Simulation summary

r2SCAN predicts that substitutional yttrium on the silicon site (Y_{Si}) in low quartz (SiO2) has a Bader charge of the Y atom (defect charge +1) of 2.26 e and a Bader charge of the Y atom (defect charge -1) of 2.24 e. r2SCAN+rVV10 predicts that a top Y atom (originally bonded to 8 F) carrying 3 hfac (the surface has 3 F fewer) on YF3(010) (1.66 nm² cell) (remark: a state may be metastable; crowded by its periodic images) has a Bader charge of the Y atom of 2.42 e, a total Bader charge of the ligands of -2.43 e, an outward displacement of the Y atom of 1.16 Å, a length of the Y atom's shortest bond to the surface of 2.21 Å and a number of the Y atom's remaining bonds to the surface of 3. r2SCAN+rVV10 gives a top Y atom (originally bonded to 5 O) carrying 3 Cl and 1 py (the surface has 3 H on its O atoms; py = pyridine) on bare bixbyite Y2O3(111) (1.94 nm² cell) (remark: a state may be metastable) a Bader charge of the Y atom of 2.17 e, a total Bader charge of the ligands of -2.39 e, an outward displacement of the Y atom of 0.84 Å, a length of the Y atom's shortest bond to the surface of 2.07 Å and a number of the Y atom's remaining bonds to the surface of 3. r2SCAN predicts that substitutional yttrium on the zirconium site (Y_{Zr}) in monoclinic ZrO2 has a Bader charge of the Y atom (defect charge -1) of 2.23 e. r2SCAN+rVV10 gives a neutral Y atom on Al's site in H-covered AlN(0001)-2×2 with N adatoms (1.00 nm² cell) (remark: charges from the smooth valence density) a Bader charge of the Y atom (in the top atomic layer (a covered site)) of 1.98 e, a Bader charge of the Y atom (in the top atomic layer (a site that bears an adatom)) of 2.08 e, a Bader charge of the Y atom (in the third atomic layer) of 2.01 e and a Bader charge of the Y atom (in the fifth atomic layer) of 1.96 e. r2SCAN+rVV10 predicts that substitutional yttrium on the antimony site (Y_{Sb}) in antimonselite (Sb2Se3) (on the 4c site with 6 Se neighbours at a mean 2.95 Å) has a Bader charge of the Y atom (defect charge +2) of 1.95 e, a Bader charge of the Y atom (defect charge 0) of 1.95 e and a Bader charge of the Y atom (defect charge -2) of 1.92 e. r2SCAN predicts that substitutional yttrium on the tellurium site (Y_{Te}) in α-TeO2 (remark: this charge state isn't settled) has a Bader charge of the Y atom (defect charge +2) of 2.31 e and a Bader charge of the Y atom (defect charge -1) of 2.30 e. r2SCAN predicts that substitutional yttrium on the silicon site (Y_{Si}) in zinc-blende GeSi has a Bader charge of the Y atom (defect charge +1) of 1.61 e, a Bader charge of the Y atom (defect charge 0) of 1.65 e and a Bader charge of the Y atom (defect charge -1) of 1.68 e. r2SCAN gives substitutional yttrium on the cerium site (Y_{Ce}) in ceria (CeO2) (Fm-3m) a Bader charge of the Y atom (defect charge +2) of 2.25 e, a Bader charge of the Y atom (defect charge +1) of 2.26 e and a Bader charge of the Y atom (defect charge -1) of 2.27 e.